DFT results

With LDA, we obtain for Be-doped tetragonal (P42/nmc) ZrO2 with Be on 3.12% of cation sites and compensating vacancies on 1.56% of O sites (polar-phase (001) in-plane lattice, ε_∥ = -2%, this phase in its lowest-energy epitaxial orientation, single quasirandom Zr31BeO63 supercell) (remark: not checked against measurements) a shortest pseudocubic lattice parameter of 4.934 Å, an intermediate-length cell edge in the pseudocubic setting of 5.055 Å and a length of the longest pseudocubic cell edge of 5.104 Å. With r²SCAN + T-matrix and Boltzmann transport, we obtain for F on C's site in 4H-SiC (space group P63mc) (4H polytype, hexagonal (h) C site, charge +3, no free-carrier scattering, 1e20 defects/cm³) (remark: this method missed its lab check on dopants that give free carriers; the defect's scattering is probably a little low; rough, as a distortion around the defect is nearly unstable) a κ_lat perpendicular to c at 300 K of 189 W/mK and a c-axis lattice thermal conductivity κ_L at 300 K of 162 W/mK. With rev-vdW-DF2, we obtain for the reaction Cu(hfac)(vtms)(g) + 3/2 [AlI3]2(g) + 7/2 H2(g) → CuAl2(s) + Al(hfac)I2(g) + vtms(g) + 7 HI(g) (hfac: hexafluoroacetylacetonate, vtms: vinyltrimethylsilane, SiC5H12) (remark: this method missed its lab check, putting depositions too far uphill) a ΔE_rxn (electronic) of 5.48 eV, a ΔG at 200 °C with each gas at 1 bar of 3.00 eV, a ΔG at 300 °C with each gas at 1 bar of 2.53 eV and a ΔG at 400 °C with each gas at 1 bar of 2.08 eV. With r²SCAN+rVV10, we obtain for a full inhibitor layer of butylphosphonic acid (bound by BuPO3H2 → PC4H10O3* + ½ H2) on clean Cu(111) surface (in-plane cell area 1.48 nm², areal density of 5.4 molecules/nm²) a work function (WF) of 3.67 eV. With ωB97X-D3(BJ), we obtain for gaseous Rh(CO)(NH3) (name: ammine(carbonyl)rhodium) a stockholder (Hirshfeld) charge on Rh of -0.04 e, a carbonyl ligand Hirshfeld charge q(CO) of -0.18 e, a partial charge carried by the NH₃ ligand in the Hirshfeld scheme of 0.21 e, a Hirshfeld spin density on Rh of 1.03, a spin population (Hirshfeld) of coordinated CO of -0.04 and a Hirshfeld spin population on the NH3 ligand of 0.00. Calculations on MoO2Cl2 on pristine rutile-type SnO2(110) (molecular adsorbate, areal density 0.78 nm⁻²) with HSE06-D3//r²SCAN+rVV10 (remark: not checked against measurements; partly dissociated, with a bond stretched by over 18%; depends on the slab's thickness; at best metastable, as a reacted form is lower in r2SCAN+rVV10; a bond of the surface opens) yield a ΔE_ads (negative means binding) of -2.13 eV. With harmonic transition-state theory on rev-vdW-DF2, we obtain for the reaction cyclo[CH2CH2CH2CH2CH]* → cyclo[CH2CH2CH2CHCH]* + H* on Ni(111) (remark: this method missed its lab check on barriers) a log10 k_fwd (s⁻¹) at 200 °C of 12.6, a log10 k_fwd (s⁻¹) at 300 °C of 12.7, a log10 k_fwd (s⁻¹) at 400 °C of 12.8 and a log10 of the site-normalized backward rate constant in s⁻¹ at unit coverages, 300 °C of 7.7. Calculations on the arsenic–hafnium neutral-atom pair in isolation (CM-frame energies, classical scattering off the repulsive wall of the lowest electronic state found) with scalar-relativistic PBE0 (remark: not checked against measurements) yield a momentum-transfer cross section at 100 eV of 4.67 Å², a momentum-transfer cross section at 300 eV of 2.97 Å², a momentum-transfer cross section at 1000 eV of 1.68 Å² and a momentum-transfer cross section at 3000 eV of 0.941 Å².